Relaxed structures from a DFT study of the gas-phase protolysis Ru(acac)2(CO)2 + HCOOH → Ru(HCOO)(acac)(CO)2 + Hacac; Hacac: acetylacetone (enol), acac: acetylacetonate

They can include metastable forms and fragments. Learned potentials proposed many of the starting structures.

A free molecule (8 C, 8 H, 6 O and 1 Ru atoms, singlet), relaxed in ωB97X-D3(BJ):
23
pbc="F F F"
Ru -1.079 1.162 -0.446
C 1.037 -2.469 -1.497
H 1.658 -2.055 -2.306
H 1.628 -3.188 -0.915
H 0.186 -2.983 -1.968
C 0.52 -1.328 -0.655
O -0.215 -0.502 -1.279
C 0.884 -1.25 0.702
H 1.528 -2.041 1.086
C 0.547 -0.22 1.594
C 1.094 -0.25 3.001
H 1.736 -1.122 3.182
H 0.255 -0.257 3.713
H 1.668 0.672 3.18
O -0.195 0.788 1.353
C -1.81 2.761 0.237
O -2.242 3.727 0.657
C -2.602 0.209 0.031
O -3.54 -0.386 0.295
O 0.494 2.214 -1.504
C -0.247 2.199 -2.526
H 0.117 2.596 -3.493
O -1.42 1.726 -2.444

The reactants' complex (13 C, 16 H, 8 O and 1 Ru atoms, singlet), relaxed in ωB97X-D3(BJ):
38
pbc="F F F"
Ru 0.275 -0.006 -1.66
C 0.997 2.57 1.795
H 0.769 3.628 1.979
H 2.084 2.411 1.837
H 0.534 1.959 2.587
C 0.462 2.098 0.468
O 0.903 0.957 0.078
C -0.461 2.895 -0.215
H -0.729 3.839 0.258
C -1.119 2.592 -1.427
C -2.151 3.56 -1.957
H -1.936 3.779 -3.013
H -2.187 4.494 -1.382
H -3.137 3.072 -1.917
O -0.948 1.566 -2.149
C 2.053 -3.564 0.017
H 1.636 -4.421 0.562
H 2.509 -3.906 -0.923
H 2.845 -3.098 0.624
C 1.013 -2.512 -0.282
O 1.431 -1.574 -1.039
C -0.258 -2.618 0.301
H -0.433 -3.483 0.941
C -1.298 -1.668 0.225
C -2.518 -1.854 1.089
H -2.367 -1.254 2.001
H -3.408 -1.475 0.568
H -2.663 -2.902 1.382
O -1.299 -0.621 -0.491
C 1.718 0.694 -2.646
O 2.597 1.125 -3.23
C -0.343 -0.971 -3.143
O -0.729 -1.566 -4.036
O -0.014 -0.447 2.998
C 1.094 -0.919 2.915
H 1.51 -1.632 3.657
O 1.982 -0.673 1.96
H 1.585 -0.075 1.267
